Q: What does r2SCAN meta-GGA give for Ru₃PdAl₄ [Pmmm, #47]?
A: The atomic volume is 13.4 Å^3/atom.

Task: estimate the r2SCAN+rVV10 result for Na₂Zn₇Sn₂As₈ [Pmmn, #59].
Answer: atomic volume 22.0 Å^3/atom